Computed values

When an N vacancy near the interface of Si3N4 on Si(111) (2.2 Å into the amorphous Si3N4 from interface 2, at a site bonded to 3 Si) is calculated with HSE06 (remark: one site in one model), the total spin moment in charge state -1 is 0.00 μ_B and the shortest Si–Si internuclear distance across the vacancy with defect charge q = -1 is 2.32 Å. We ran HSE06 on a vacant O site with sulfur introduced, located close to where amorphous Al2O3 meets the (001) face of bixbyite In2O3 (0.1 Å into the a-Al2O3 from interface 1) (remark: one site in one model) and found that its total spin moment in charge state +2 is 0.00 μ_B, its nearest-neighbor distance of the S atom, to O, charge state +2 is 1.655 Å and its intrinsic atomic orbital charge, S atom, q = +2 is 0.28 e. When an O vacancy with added H and F near the a-HfO2/a-In2O3 interface (0.6 Å into the a-In2O3 from interface 1) is calculated with HSE06 (remark: one site in one model), the total spin moment in charge state 0 is 0.00 μ_B. We ran HSE06 on a Ge vacancy near the interface of SiO2 on Si0.75Ge0.25(001) strained to Si (6.3 Å into the Si0.75Ge0.25 from interface 1, at a site bonded to 1 Ge + 3 Si) (remark: one site in one model) and found that its total spin moment in charge state 0 is 0.00 μ_B and its shortest Si–Si internuclear distance across the vacancy with defect charge q = 0 is 2.86 Å.